First-principles data

r²SCAN+rVV10 gives BaIn4Te7 (Pmn21) a modulus of rigidity (G) of 5 GPa and a Young's modulus E of 14 GPa. r²SCAN gives PbOs$_{2}$O$_{6}$ (P-31m) a modulus of rigidity (G) of 43 GPa and a Young's modulus E of 113 GPa.